DFT results

DD-PBE0 on HSE06 geometries run on 4H-silicon carbide (P63mc, no. 186), vacancy-arsenic pair (Va_Si–As_Si), 4H polytype, charge -2, spin 1/2, on the quasi-cubic site of Si and the quasi-cubic site of Si, about C1 symmetry, nucleus: C with 4 Si at 1.87 to 1.91 Å, 2.92 Å from the atom with the most spin finished: A_iso(¹³C) = 16.0 MHz, ¹³C anisotropic hyperfine parameter b (A∥ = a + 2b) = 3.39 MHz, Voronoi spin population of the atom = 0.032 electrons